Calculated properties

According to r²SCAN, La₄SnTe₃ (P2/c, no. 13) has a line resistivity at 8 nm linewidth and 300 K (square cross-section, r2SCAN) of 61.0 μΩ cm. At the r²SCAN level, spinel CuRh₂S₄ shows a line resistivity at 8 nm linewidth and 300 K (square cross-section, r2SCAN) of 226.9 μΩ cm.